Computed values

1. chalcopyrite BeSiAs2, Be_{i} center: HSE06 transition level ε(2+/+) measured from the VBM 0.78 eV, transition level ε(2+/+) measured down from the CBM 0.88 eV, transition level ε(+/0) measured from the VBM 1.17 eV, transition level ε(+/0) measured down from the CBM 0.49 eV